Calculated properties

We ran r2SCAN+rVV10 on the ligand transfer O* + CF4 → O-CF3* + F*, which hands F to a top Al atom (originally bonded to 3 O) on bare a-Al<sub>2</sub>O<sub>3</sub> slab (A = 1.11 nm² per surface cell) (remark: one patch of a glass that a learned potential made) and found that its d_F-Al (new bond, product) is 1.65 angstrom and its d_C-O (new bond, product) is 1.33 angstrom.